Calculated properties

Formula  Space group  Functional  Shear modulus [GPa]  Young's modulus [GPa]
Sb2O2BrF  P-1, No. 2  r2SCAN+rVV10  11  29